Computed values

Cu$_{3}$Pd$_{12}$Mn (P4/mmm, no. 123) / r2SCAN meta-GGA / average atomic basin volume of manganese from Bader analysis 10.6 Å3 / average atomic basin volume of palladium from Bader analysis 15.4 Å3 / average atomic basin volume of copper from Bader analysis 11.2 Å3